DFT results

AlInMgTe4 (space group Ama2, orthorhombic); MS2 (remark: doubtful: it includes the strain energy of another functional's geometry); ΔH_mix relative to MgAl2Te4 (Ama2) and MgIn2Te4 (Ama2): 5.686 meV/atom